Computed values

We ran r²SCAN on Ba5OS4 in I4 and found that its density ρ is 4.45 g/cm^3, its energy relative to competing phases is 60 meV per atom and its E_coh is 4.91 eV/atom.

We ran r²SCAN on La3AlSe6 in Cmc2_1, orthorhombic and found that its density ρ is 5.15 g/cm^3, its energy relative to competing phases is 6 meV per atom and its E_coh is 5.09 eV/atom.

When Li2Ni4Si4O13 in P-1, triclinic is calculated with r²SCAN+U, the density ρ is 4.03 g/cm^3 and the energy relative to competing phases is 32 meV per atom.

We ran r²SCAN on Zr3S in Cmcm, orthorhombic and found that its density ρ is 6.49 g/cm^3, its energy relative to competing phases is 28 meV per atom, its E_coh is 5.92 eV/atom and its total density of states (TDOS) at E_F is 0.50 per eV per atom.

When ScTiN in Pnma is calculated with r²SCAN, the density ρ is 4.15 g/cm^3, the energy relative to competing phases is 106 meV per atom, the E_coh is 5.86 eV/atom and the total density of states (TDOS) at E_F is 0.51 per eV per atom.

When Ca3MoO6 in P21/c is calculated with r²SCAN+rVV10, the density ρ is 4.10 g/cm^3, the energy relative to competing phases is 0 meV per atom and the E_coh is 5.95 eV/atom.

When ScCo3Si2 in P6/mmm, hexagonal is calculated with r²SCAN, the density ρ is 6.12 g/cm^3, the energy relative to competing phases is 32 meV per atom, the E_coh is 5.16 eV/atom and the total density of states (TDOS) at E_F is 0.41 per eV per atom.

We ran r²SCAN+rVV10 on HgAs2O6 in P-31m, trigonal and found that its density ρ is 7.25 g/cm^3, its energy relative to competing phases is -71 meV per atom and its E_coh is 3.87 eV/atom.

When Nb5Se2 in I4/mmm, tetragonal is calculated with r²SCAN+rVV10, the density ρ is 7.83 g/cm^3, the energy relative to competing phases is 14 meV per atom, the E_coh is 6.14 eV/atom and the total density of states (TDOS) at E_F is 0.62 per eV per atom.

We ran r²SCAN on AlZr6N4 in P6_3/mmc, hexagonal and found that its density ρ is 6.45 g/cm^3, its energy relative to competing phases is 49 meV per atom, its E_coh is 6.69 eV/atom and its total density of states (TDOS) at E_F is 0.31 per eV per atom.

When Ti4SiC2 in Cmcm is calculated with r²SCAN+rVV10, the density ρ is 4.58 g/cm^3, the energy relative to competing phases is 48 meV per atom, the E_coh is 6.60 eV/atom and the total density of states (TDOS) at E_F is 0.43 per eV per atom.

When Bi7PdSb24S48 in P1, triclinic is calculated with r²SCAN+rVV10, the density ρ is 5.03 g/cm^3 and the E_coh is 3.27 eV/atom.

We ran r²SCAN on Hf4Pt2In5 in P2/m, monoclinic and found that its density ρ is 12.03 g/cm^3, its energy relative to competing phases is 45 meV per atom, its E_coh is 5.00 eV/atom and its total density of states (TDOS) at E_F is 0.40 per eV per atom.

We ran r²SCAN+rVV10 on LiPb31Se32 in Pm-3m, cubic (spin-restricted) and found that its density ρ is 8.12 g/cm^3, its E_coh is 3.55 eV/atom and its total density of states (TDOS) at E_F is 0.133 per eV per atom.

We ran r²SCAN on V6IrAl in Pm-3, cubic and found that its density ρ is 8.08 g/cm^3, its energy relative to competing phases is 30 meV per atom, its E_coh is 5.21 eV/atom and its total density of states (TDOS) at E_F is 0.86 per eV per atom.

When Cs6SeCl4 in R-3c, rhombohedral is calculated with r²SCAN+rVV10, the density ρ is 3.67 g/cm^3 and the E_coh is 3.08 eV/atom.